Within r²SCAN, InGeGaTe3 (I4mm) (-1% biaxial strain in the (100) plane) is found to have a lowest Γ-point phonon frequency excluding acoustic modes (imaginary reported as negative) of -67.77 cm^-1.